Computed values

Formula & Space group & System & Theory & Remark & Result \\
\hline
BeO & P63mc & inversion domain boundary of the type IDB* on (10-10), under 3% tensile strain along the plane's normal, counting the work against that constant stress & PBEsol on r²SCAN geometries & not checked against measurements & fault energy per unit area 187 mJ/m² \\
Si & - & technetium at an interstitial site, charge 0, spin 1/2, about D2d symmetry, nucleus: Si with 4 Si at 2.33 to 2.39 Å and 1 Tc at 2.45 Å, 2.45 Å from the atom with the most spin, mean of 4 alike & DFT-HSE06 & sensitive to the k-mesh & site spin magnetisation (Voronoi-cell integration) 0.070 electrons; s-orbital spin population in the atom's PAW sphere 0.001 electrons; p-orbital spin population in the atom's PAW sphere 0.026 electrons \\
InF3(01-12) & - & reaction In(hfac)2* + F* + Hhfac(g) → In(hfac)3* + HF(g) at a top In atom (originally bonded to 6 F), cell area 1.17 nm² & RPBE//r²SCAN+rVV10 & not checked against measurements; a state may be metastable; crowded by its periodic images & energy change on ligand uptake 1.80 eV \\
the reaction CH3CH2OH* → CH3CHOH* + H* on Mo(110) precovered with 10.7 F per nm² & - & 1.12 nm² cell & RPBE//rev-vdW-DF2 & the layer has a lower arrangement that the search missed; the barrier may be too high, as the path starts above the reactants' lowest state; the layer rearranges into a higher form than its reference, and a lower one may exist; any barrier to entering the layer is left out & transition-state energy referenced to the vapor-phase reactant 1.12 eV \\
reactant complex for MoOCl4(g) + SiH(OSiH3)3(g) → MoO(Si(OSiH3)3)Cl3(g) + HCl(g) & - & singlet; second reactant: a molecular model of a hydride; surface modeled: silica & ωB97X-D3(BJ) & - & r(Mo–Cl) of the scissile bond 2.28 angstrom; MBO(Mo–Cl) for the bond broken during the reaction 1.12; r(H–Si) of the scissile bond 1.46 angstrom; MBO(H–Si) for the bond broken during the reaction 0.99; Mo–Si separation for the bond created by the reaction 3.65 angstrom; Mo-Si Mayer bond order (bond formed by the reaction) 0.00 \\
4H-SiC(0001), with one H on each top Si atom & - & etch step (*C)3SiH + I(g) → (*C)3Si• + HI(g) (I• taking H), 0.98 nm² cell & HSE06-D3(BJ)//r²SCAN+rVV10 & not checked against measurements; on the hexagonally stacked one of this polytype's two terraces; without the halogen atom's spin-orbit coupling & reactant adsorption energy (negative if bound) -0.49 eV; reaction energy ΔEr (free reactants → free products) 0.57 eV \\
GaN & - & vacancy-arsenic pair (V_N–As_N), charge 0, spin 1/2, about Cs symmetry, nucleus: Ga with 4 N at 1.94 to 1.96 Å, 5.56 Å from the atom with the most spin, mean of 2 alike & PBEsol on HSE06 geometries & - & ⁶⁹Ga quadrupole coupling constant 5.91 MHz; site spin magnetisation (Voronoi-cell integration) 0.005 electrons \\
initially bare amorphous-phase HfO2 with 10.0 × 10¹⁴ S atoms/cm² incorporated in place of O & - & reaction O(surface) + 1/2 S2(g) → S(surface) + 1/2 O2(g), cell area 1.20 nm² & rev-vdW-DF2//r²SCAN+rVV10 & not checked against measurements; a rebuilt layer, which a real surface needn't reach; one patch of a glass that a learned potential made; the slab may be too thin & mean reaction energy between zero coverage and this coverage 2.17 eV \\
ZrN & Fm-3m & H bound to the N vacancy, nearest neighbors of H: 6 Zr & DFT-r2SCAN & - & shortest hydrogen-zirconium distance 2.31 angstrom; H offset from the closest perfect-lattice N position (a vacancy) 0.00 angstrom \\
the gas-phase ion-pair formation e⁻ + InMe2(OH2) → InMe(OH2)⁺ + CH3⁻ + e⁻ & - & - & r²SCAN-D4//ωB97X-D3(BJ) & not checked against measurements & minimum energy thermochemically required for the reaction at 0 K 7.90 eV \\
NbCp(CO)3 adsorbed on Si-terminated NbSi2(10-12) & - & - & RPBE//rev-vdW-DF2 & the same calculation in rev-vdW-DF2 missed its lab check; the surface itself rearranges & ΔEf [Nb(s), CH4(g), H2O(g), H2(g) reference] 11.30 eV \\
β-Si3N4(10-10) after N → 3 F substitution at 3.0 sites/nm² on the clean surface & - & cell area 1.32 nm² & HSE06//r²SCAN+rVV10 & a rebuilt layer, which a real surface needn't reach & E_VBM − E_vac for the upper half of the slab -7.62 eV; E_LUMO − E_vac for the upper half of the slab -2.54 eV \\
ZrOsGe & P-62m & r2SCAN structure & r²SCAN + SOC + Boltzmann transport with a constant mean free path & the same calculation in r2SCAN missed its lab check; so anisotropic that a polycrystal's value can lie far from the mean & nH(295 K) from the magnitude of the mean Hall coefficient 1.55 ×10²² cm⁻³; Hall-effect mobility at 295 K per nm of carrier mean free path 2.52 cm2/V·s \\
cyclo[CH2CH2CH2CH2CH2CH2CH2CH2] adsorbed on Ru(0001) & - & - & rev-vdW-DF2 & this method missed its lab check & Ead (negative = bound) -0.86 eV; ΔEf [CH4(g)/H2(g) reference] 4.61 eV \\
non-crystalline In–Ga–Zn oxide with [In]:[Ga]:[Zn] = 2:2:1 & - & O atom (bonded to 2 In and 2 Ga; 3.97 Å from the defect) at interstitial H (charge +1; as a hydroxyl; nearest metals Ga at 2.4 Å, In at 2.5 Å, Zn at 2.8 Å, Ga at 2.9 Å and In at 3.4 Å) & LAK on r²SCAN geometries & such values missed their lab check; a learned potential made the glass & ¹⁷O QCC (C_Q) -1.31 MHz \\
reaction Sc(Me-amd)Cp2(g) + 3 AlH3(N(CH3)3)(g) → Al3Sc(s) + 12/5 CpH(g) + 3 N(CH3)3(g) + 2 HCN(g) + 29/5 H2(g) & - & Me-amd: N,N'-dimethylacetamidinate & ωB97M-V with measured sublimation enthalpies and rev-vdW-DF2's formation energy of the solid & this method missed its lab check & enthalpy change of the reaction at 298 K 6.26 eV \\
electron attachment to an isolated TiH3(SH) molecule with dissociation into neutral TiH3 and the SH⁻ anion & - & - & ωB97M-V//ωB97X-D3(BJ) & not checked against measurements & minimum energy thermochemically required for the reaction at 0 K 0.83 eV \\
isolated neutral Cs–Ta atom pair & - & spin treatment: unrestricted, state: lowest found & scalar-relativistic r²SCAN & spin-contaminated, so the true ground state's may differ & net number of unpaired electrons at 0.6 Å 0.00 \\
hydrogenated amorphous silicon carbonitride (SiCN:H) with 39% H (modelled as Si36N22C28H54) & - & one HCl molecule, at one cell's bottleneck, centred 0.97 Å from the nearest atom of the undisturbed glass, closest contact H to H 1.86 Å, at the transition state & r²SCAN+rVV10 & the glass is a bond-switching model; for the intact gas, which may also react with the glass; the gas reacts beyond the saddle; one of the path's saddles is unconfirmed, so the barrier may be too low; the top is approximate, as no saddle converged & QTAIM charge of the molecule -0.02 e; internuclear distance of the molecule's bond 1.281 angstrom; maximum host-atom displacement 1.78 angstrom; host strain energy 0.58 eV \\
the gas-phase ion-pair formation e⁻ + SiF2(NEtMe) → SiF(NEtMe)⁺ + F⁻ + e⁻ & - & - & CCSD(T)//ωB97X-D3(BJ) & not checked against measurements & minimum energy thermochemically required for the reaction at 0 K 9.88 eV \\
gas-phase ligand-exchange reaction TiCl4 + Si2H6 → TiHCl3 + SiH3SiH2Cl & - & - & PW6B95-D3(BJ)//ωB97X-D3(BJ) & not checked against measurements & molar reaction enthalpy ΔrH at T = 298 K 88.0 kJ/mol \\
InGaZnO4 with an amorphous structure & - & In atom (bonded to 6 O; 3.02 Å from the defect) at interstitial H (charge -1; as a hydroxyl; nearest metals Ga at 2.3 Å, Ga at 2.5 Å, Zn at 2.8 Å, In at 2.9 Å and In at 3.0 Å) & DFT-r2SCAN & such values missed their lab check, which had only other elements; a learned potential made the glass; it may ionize in a larger cell; metals trap two of the electrons, and in HSE06 such forms are almost never as stable as charge +1; includes a lasting rearrangement of the glass & nuclear quadrupole interaction constant C_Q(¹¹⁵In) -171 MHz; quadrupolar asymmetry parameter ηQ 0.73 \\
gas-phase reaction Hf(N(CH3)2)3Cp → Hf(CH3NCH2)(N(CH3)2)Cp + HN(CH3)2 & - & - & r²SCAN+rVV10//PBE0-D3(BJ) & not checked against measurements & enthalpy change for the reaction at 298 K 222.2 kJ/mol \\
aminosilane (CH3)3Si-N(CH3)2 on an otherwise adsorbate-free Rh(111) facet & - & associative (non-dissociative) adsorption at 1.01 nm⁻² & rev-vdW-DF2 & - & shortest adsorbate–surface N–Rh distance 2.29 angstrom \\
amorphous SiO2 with 4.1 Si-CH3 per nm² & - & band of the umbrella of CH3 bonded to Si (6 modes per cell), simulation cell of 1.5 nm² & rev-vdW-DF2 & such values missed their lab check in r2SCAN+rVV10; one small patch, and a learned potential made the glass & intensity-weighted band center in the harmonic approximation 1246 1/cm \\
gaseous ScH(OMe)2 & - & name: hydridodimethoxoscandium & binary-encounter-Bethe (BEB) theory on Hartree-Fock orbitals with an ωB97M-V threshold & not checked against measurements; Hartree-Fock's electronic state may differ from DFT's & total electron ionization cross section at 70 eV 12.4 Å²; total electron ionization cross section at 100 eV 12.3 Å²; total electron ionization cross section at 200 eV 10.1 Å²; total electron ionization cross section at 500 eV 6.10 Å²; total electron ionization cross section at 1000 eV 3.74 Å² \\
NiCp2 adsorbed on Ni-terminated δ-Ni2Si(100) (axes b < a < c) & - & - & detailed balance with unit sticking on r²SCAN+rVV10//rev-vdW-DF2 & the same calculation in rev-vdW-DF2 missed its lab check on binding energies & desorption rate constant at 200 °C, log10(k/s⁻¹) 1.4; desorption rate constant at 300 °C, log10(k/s⁻¹) 4.3; desorption rate constant at 400 °C, log10(k/s⁻¹) 6.3 \\
SiHBr2(a) → SiBr2(a) + H(a) on the Si-terminated (112) face of the tetragonal polymorph of MoSi2 & - & - & RPBE//rev-vdW-DF2 & not checked against measurements & reaction energy E_rxn, non-interacting separate adsorbates -0.12 eV \\
Ni3Sn-type La3Al & - & r2SCAN-relaxed structure & DFT-r2SCAN & - & ⟨vF⟩ 3.78 ×10⁵ m/s \\
a regular Hf-O bond near the interface of amorphous HfO2 on amorphous InGaZn4O7 & - & 0.9 Å into the amorphous HfO2 from interface 1, total charge 0, reaction: Hf-O + H2 → Hf-H + H-O & HISS & one path at one site in one model; an end point may not be fully relaxed; not checked against measurements & energy of the final state with respect to the neutral site plus free H2 1.67 eV \\
AlAs & F-43m & (111) coherent twin boundary, rotation-type twin, free-carrier density 2×10²⁰ h⁺/cm³ & LDA on r²SCAN geometries & not checked against measurements & fault energy per unit area 7.1 mJ/m² \\
gaseous Ti(NH2)(NMe2)2 & - & name: amidobis(dimethylamido)titanium & ωB97M-V without VV10//ωB97X-D3(BJ) & - & total dipole moment 0.14 D \\